Simulation summary

Formula & Symmetry & System & Theory & Result \\
\hline
Ba2PbBr3I3 & P3 & - & r2SCAN meta-GGA & calculated energy gap 3.3 eV \\
Mo16AgAu & C2/m & - & DFT (PBEsol) & Debye characteristic temperature from elastic data 338.2 K \\
ordered W0.5Mo0.5S2 & Pmma & - & HSE06+D3 & energy relative to the P-6m2 ordering with 0% unlike pairs -3.355 meV/atom \\
Hf3TiS4Se4 & P-3m1 & (0001) in-plane biaxial strain of +0.5% & r2SCAN+D3(BJ) & volume per atom 23 A^3/atom \\
Co2PdGeSi2 & P4/mmm & at a pressure of 6 GPa & r2SCAN meta-GGA & lattice constant a 2.731 Å; lattice parameter c 9.525 Å; volumetric mass density 8.250 g/cm³; mean nearest-neighbor separation 2.424 Å; shortest Pd–neighbor distance in the first coordination shell 2.639 Å; maximum first-shell Pd–neighbour separation r_max 3.127 Å \\
Nb3TeSe5 & Cm & - & r2SCAN meta-GGA & calculated energy gap 0.0 eV \\
NiO2 & I41/amd & - & RPA@r2SCAN & formation energy -0.5 eV/atom \\
CaTaNbCo3 & I4/mmm & - & r2SCAN meta-GGA & DOS within ~0.4 eV of EF 0.532 states/eV per atom; spin polarization around the Fermi energy 30.46 %; largest local magnetic moment (spin contribution) 1.486 Bohr magnetons \\
SnCd2HgS4 & I-42m & - & r2SCAN+D3(BJ) & absorption edge at α = 10 μm⁻¹ 1.701 eV; reflectivity at 589 nm 17.72 %; index of refraction at 589 nm 1.961; optical constant k at λ = 589 nm 0.875; index of refraction at 193 nm 1.928; optical constant k at λ = 193 nm 1.721 \\
SrLi2InGe & I4mm & - & PET-OMAD-S (machine-learned potential) & elastic stiffness coefficient c44 22.61 GPa; ν_VRH 0.273; longitudinal wave speed cL in a polycrystal 3.433 km s⁻¹; transverse sound velocity vt of the polycrystalline aggregate 1.919 km s⁻¹; Debye characteristic temperature from elastic data 221.9 K \\
Sn2BiSbSe5 & Cmc21 & - & PET-OMAD-S (machine-learned potential) & volume per atom 28 A^3/atom \\
Cu2ZnSiSSe3 & P1 & - & evGW0@r2SCAN & calculated energy gap 1.9 eV \\